DFT results

Ta-Nb-Co-Al compound TaNbCo4Al2 (P4/mmm, tetragonal)
functional: DFT (PBEsol)
energy relative to the composition-weighted average of NbCo2Al and TaCo2Al in their Fm-3m forms: -0.272 meV per atom